Calculated properties

amorphous Al2O3/amorphous In3GaZn2O8 heterostructure, Al atom (bonded to 5 O at 1.82 to 2.06 Å; 2.3 Å from the defect's centre; 5.5 Å into the amorphous Al2O3 from the other interface) at an O vacancy (charge +2; 4.2 Å into the amorphous Al2O3 from the interface) in a stack by HSE06 ΔSCF (remark: atoms' shifts narrowly missed their lab check; one small model of the interface; includes a wider rearrangement of the stack; an unsure alignment; the frozen core made Al's shifts 12% off in test molecules) -> XPS binding-energy shift of Al 2p from the same atom's defect-free value 0.74 eV
Mg-doped rocksalt AlN with 18.8% cation substitution and charge-compensating vacancies on 6.25% of the nitrogen sites, zero stress, one Al39Mg9N45 special quasirandom structure (SQS) by DFT (r2SCAN) (remark: the same calculation in HSE06 missed its lab check) -> computed VBM–CBM gap (counting any defect levels) 2.2 eV
(OH + H)/Si(100)-(2×1) (one pair per dimer, all OH on one side of the row), N atom (in a molecule with no bond to the surface; bonded to N and C; accepting an H bond from O) of intact adsorbed benzotriazole, areal coverage of 0.85 per square nanometer by HSE06 ΔSCF on r2SCAN+rVV10 geometries (remark: not checked against measurements; the surface is metastable, as it has a lower form; less sure, as electrons probably drifted into a level that the hole pulls down) -> core-level N 1s binding-energy shift (relative to N bonded to N and C in gaseous benzotriazole) -0.29 eV
Ti3SiC2 in P63/mmc, no. 194, vacancy-mediated magnesium diffusion, substitutional on the Si site, paired with V_Si by DFT (r2SCAN) (remark: this method missed its lab check) -> extrinsic diffusion activation energy (fixed vacancy concentration) 1.23 eV
hydroxylated cubic bixbyite Y2O3(111) (3.1 bridging OH/nm²), C atom (in C2H5Zn; bonded to 3 H and C) of the adsorbed product of the step O-H* + ZnEt2 → O-ZnEt* + C2H6, areal coverage of 0.52 per square nanometer by r2SCAN ΔSCF on r2SCAN+rVV10 geometries (remark: its lab check passed, but had no case like this; the product may have lower forms) -> binding energy E_b of the carbon 1s level with respect to the vacuum level of the surface without adsorbates (calibrated to one measured line) 288.93 eV
the gas-phase oxidative addition CuCp + SiH4 → CuH(SiH3)Cp by ωB97M-V//ωB97X-D3(BJ) (remark: this method missed its lab check on transition metals' reaction enthalpies; a species has a lower, rearranged form; a species is a high-lying triplet, not what would really form) -> enthalpy change of the reaction at 298 K 184.2 kJ/mol, molar Gibbs energy change on reaction at 100 °C and a pressure of 1 bar 216.1 kJ/mol, molar Gibbs energy change on reaction at 200 °C and a pressure of 1 bar 225.4 kJ/mol, molar Gibbs energy change on reaction at 300 °C and a pressure of 1 bar 234.5 kJ/mol, molar Gibbs energy change on reaction at 400 °C and a pressure of 1 bar 243.5 kJ/mol
H-containing amorphous SiOCN (11 at.% H, simulated as Si40O40N18C10H14), reaction Si-N + CH3OH → Si-OCH3 + H-N of one molecule with one Si-N bond, at one 1.75 Å Si–N bond selected for a low-energy product, attacked Si coordinated by 2 O and 2 N, leaving N by 3 Si at 125° and 126° to that bond by PBE0-D3(BJ) on r2SCAN+rVV10 geometries (remark: the glass is a bond-switching model) -> computed zone-centre energy gap of the cell prior to the molecule's arrival 6.04 eV, computed HOMO–LUMO gap of the reactant-complex cell at Γ 6.06 eV, computed E_g(Γ) at the transition state 6.18 eV, computed Γ-point band gap of the product supercell 6.05 eV
the gas-phase abstraction Si(CH3)3(N(CH3)2) + NH2 → Si(CH3)3(N(CH2)(CH3)) + NH3 by transition-state theory with Eckart tunneling on r2SCAN-D4//ωB97X-D3(BJ) -> log10(k_∞/cm³ molecule⁻¹ s⁻¹) at 100 °C -11.2, log10(k_∞/cm³ molecule⁻¹ s⁻¹) at 200 °C -11.6, log10(k_∞/cm³ molecule⁻¹ s⁻¹) at 300 °C -11.9, log10(k_∞/cm³ molecule⁻¹ s⁻¹) at 400 °C -12.0
amorphous InGaZnO4, O atom (bonded to 2 Ga and 1 Zn; to 1 In, 1 Ga and 1 Zn without the defect; 2.12 Å from the defect) at an O vacancy holding one H (charge -1; as H on metal; the missing O was bonded to 1 In, 2 Ga and 1 Zn; nearest metals Zn at 1.9 Å, Ga at 1.9 Å, In at 2.5 Å, Ga at 2.9 Å and Ga at 3.1 Å) by DFT (r2SCAN) (remark: not checked against measurements; a learned potential made the glass; it may ionize in a larger cell; metals trap two of the electrons, and in HSE06 such forms are almost never as stable as charge +1; includes a lasting rearrangement of the glass; without the cell's charged background, about 0.2 eV higher per unit of positive charge; with the core hole its sign may differ) -> initial-state O 1s core-level binding energy shift relative to the O average in the defect-free film -0.20 eV, initial-state contribution to the O 1s binding energy shift, referenced to the same atom with no defect present 0.07 eV
the aqueous cleavage of the Si-Ge bond of SiH(GeH3)2-GeH3 (a cluster model of SiGe) by F⁻ with NH4⁺, 3 further explicit waters, etchant at 1 mol/L, its parts already together, associative path by ωB97M-V/SMD//B3LYP-D4 (remark: this method missed its lab check; the change with temperature is unreliable; ωB97M-V's barriers for Ge and SiGe are far above those from measured etch rates) -> Gibbs free energy of activation ΔG‡ at 80 °C for the greatest climb from the reactants or any previously reached minimum 102.9 kJ/mol, base-10 logarithm of the per-bond Eyring rate in s⁻¹ at 80 °C and a pre-associated etchant concentration of 1 mol L⁻¹ -2.4
aqueous conversion of [Ru(C2H3O2)(OH)3(H2O)2] (octahedral, triplet, ligand bound by 1 carboxyl O) to [Ru(C2H3O2)(OH)3(H2O)2] (octahedral, singlet, ligand bound by 1 carboxyl O), ligand, in any protonation state: acetate by ωB97M-V/SMD//B3LYP-D4 with no outer waters (remark: not checked against measurements) -> ΔG°(25 °C) 11.5 kJ/mol
interstitial O2 molecule in a-GaZnO with Ga:Zn = 2:1, at a void-edge site hosting molecular O2 (S = 1) at q = 0, neither O coordinated to a metal, E_F = E_C, O2 gas reference by DFT (r2SCAN) (remark: a learned potential made the glass; not checked against measurements, and a related check on crystals missed; without dispersion; one site in one model) -> formation energy of the defect in the 0 charge state 0.43 eV, formation energy of the defect in the -1 charge state -0.18 eV, formation energy of the defect in the -2 charge state -1.22 eV
reconstructed NH2-bearing α-cristobalite SiO2(101) carrying 1.2 adsorbed HCl per nm², reaction HCl(g) → HCl(surface, split or whole), surface area of 1.63 nm² per cell by RPBE//r2SCAN+rVV10 (remark: not checked against measurements; the surface is metastable, as it has a lower form) -> integral reaction energy at this coverage, averaged from zero coverage -0.54 eV, average reaction energy from 0.6 per nm² to this coverage -0.71 eV
single Al atom adsorbed on Pt(100) by r2SCAN+rVV10 -> d(ad–Pt), shortest, most stable site 2.41 Å, height above the topmost atom of the clean surface at the most stable adsorption site 1.34 Å, Bader charge q in the most favorable site 1.87 e, magnitude of the adatom's Hirshfeld magnetic moment (spin only) at the lowest-energy site 0.00 μ_B
reaction TaI* → Ta* + I* on Al-terminated Al3Ta(110) precovered with 17.2 Al per nm², in-plane cell area 1.4 nm² by RPBE//rev-vdW-DF2 (remark: the barrier may be far too high, as the path may not begin at the reactant's lowest pose; the surface itself rearranges; only an estimate, as no saddle converged; the top lies below the separated reactants or products) -> change in transition-state energy from the clean surface, with both energies relative to the gas -0.11 eV
ordered Ge0.25Si0.75 in P-4m2, no. 115, tantalum dopant on a silicon site (TaSi), ordered alloy, Wyckoff position 2g with 2 Si and 2 Ge neighbors at an average distance of 2.38 Å by DD-RSH-CAM (remark: spin-orbit coupling matters here, and is left out; less sure for a partly filled d or f shell; a charge may not be stable; this method missed its lab check) -> (0/−) acceptor level below the conduction band 0.23 eV